Simulation summary

According to r2SCAN meta-GGA, monoclinic AlPt2Sr2 [C2/c, monoclinic] has a modulus of elasticity in shear of 33 GPa and a Young modulus of 87 GPa.
At the r²SCAN+rVV10 level, orthorhombic UCs2O4 [Pbam, orthorhombic] shows a modulus of elasticity in shear of 21 GPa and a Young modulus of 55 GPa.